cubic AuAgIn [F4̄3m], point defect Mg_{In}, substituted fraction x = 1/8 by PET-OMat-S (machine-learned potential) -> energy of substitution -0.27 eV
GaTe [R3m], sheet, 2 layers by LDA (remark: doubtful: it includes the strain energy of another functional's geometry) -> energy of cleavage 0.18 J/m²
rhombohedral Hf₄ZrCN₄ [R3m] by MACE-MPA-0 (machine-learned potential) -> incompressibility 269 GPa
trigonal Ga₂NP [P3m1] by optB88-vdW -> DOS near E_F (about ±0.2 eV) 0.087 states/eV per atom